Simulation summary

Task: estimate the r2SCAN on r2SCAN+rVV10 geometries result for an F atom (bonded to C) of intact adsorbed CF2 on Ru(0001) slab with an ordered (2×2) overlayer of O adatoms in threefold hcp positions (¼ monolayer) (areal coverage of 0.99 per square nanometer) (remark: at best metastable, as a reacted form is lower).
Answer: ground-state Bader charge of F -0.66 e, net Bader charge of the core-ionized fluorine atom, core-hole charge included 0.02 e and Bader electrons gained by the adsorbate upon core-hole creation (overestimates the charge transfer) 0.67

Q: What does r2SCAN on r2SCAN+rVV10 geometries give for an F atom (in C5HF6O2; bonded to C; one of 5 alike) of reacted hexafluoroacetylacetone (enol) (split into C5HF6O2 (on Y) and H (on O)) on bare bixbyite Y2O3(111) (coverage 0.52 per nm²) (remark: other products may be lower)?
A: The ground-state Bader charge of F is -0.66 e, the net Bader charge of the core-ionized fluorine atom, core-hole charge included is 0.07 e, the Bader electrons gained by the adsorbate upon core-hole creation (overestimates the charge transfer) is 0.12 and the initial-state F 1s CLS range over like atoms (max − min) is 0.08 eV.

Task: estimate the r2SCAN on r2SCAN+rVV10 geometries result for an F atom (bonded to Sn, and to 2 Cu of the surface) of intact adsorbed SnF4 on adsorbate-free Cu (111) facet (areal coverage of 1.14 per square nanometer) (remark: partly dissociated, with a bond stretched by over 18%).
Answer: ground-state Bader charge of F -0.77 e, net Bader charge of the core-ionized fluorine atom, core-hole charge included -0.09 e and Bader electrons gained by the adsorbate upon core-hole creation (overestimates the charge transfer) 0.37

Q: What does r2SCAN on r2SCAN+rVV10 geometries give for an F atom (in C5H2F5O2; bonded to C; one of 4 alike) of reacted hexafluoroacetylacetone (enol) (split into C5H2F5O2 (on Al and N) and F (on Al)) on bare AlN(10-10) (coverage 1.08 per nm²) (remark: other products may be lower)?
A: The ground-state Bader charge of F is -0.66 e, the net Bader charge of the core-ionized fluorine atom, core-hole charge included is 0.07 e, the Bader electrons gained by the adsorbate upon core-hole creation (overestimates the charge transfer) is 0.25 and the initial-state F 1s CLS range over like atoms (max − min) is 0.41 eV.

Q: What does r2SCAN on r2SCAN+rVV10 geometries give for an F atom (bonded to Si; accepting an H bond from O) of intact adsorbed SiF2 on a-HfO2 (6.7 OH/nm²) (areal coverage of 0.84 per square nanometer) (remark: one small patch, and a learned potential made the glass)?
A: The ground-state Bader charge of F is -0.87 e, the net Bader charge of the core-ionized fluorine atom, core-hole charge included is -0.05 e and the Bader electrons gained by the adsorbate upon core-hole creation (overestimates the charge transfer) is 0.11.

Task: estimate the r2SCAN result for interstitial F in Nb4N3 (space group I4/mmm) (most stable site, F takes a site of N and pushes that atom out, F next to 6 Nb and 6 N, host N displaced off the lattice sites).
Answer: QTAIM atomic charge q(F) -0.89 e and volume of the F atom's Bader basin 9.6 Å³

Task: estimate the r2SCAN result for the F_O–Si_Ge center in rutile germanium dioxide (charge +1, atom: F with 2 Ge at 2.01 Å, 1 Si at 2.10 Å and 5 O at 2.42 to 2.58 Å, part of the defect).
Answer: ground-state Bader charge of F -0.80 e

Task: estimate the r2SCAN on r2SCAN+rVV10 geometries result for an F atom (bonded to P of the surface) of reacted ClF3 (split into Cl (on In and P), 2 × F (on In) and F (on P)) on bare InP(110) (coverage 0.68 per nm²) (remark: other products may be lower).
Answer: ground-state Bader charge of F -0.80 e, net Bader charge of the core-ionized fluorine atom, core-hole charge included -0.04 e and Bader electrons gained by the adsorbate upon core-hole creation (overestimates the charge transfer) 0.15

Q: What does r2SCAN on r2SCAN+rVV10 geometries give for an F atom (bonded to Ga of the surface) of reacted hexafluorobutadiene (split into F (on Ga) and C4F5 (on Ga and O)) on adsorbate-free β-Ga2O3(010) (areal coverage of 0.73 per square nanometer) (remark: the surface is metastable, as it has a lower form; other products may be lower)?
A: The ground-state Bader charge of F is -0.74 e, the net Bader charge of the core-ionized fluorine atom, core-hole charge included is 0.01 e and the Bader electrons gained by the adsorbate upon core-hole creation (overestimates the charge transfer) is 0.23.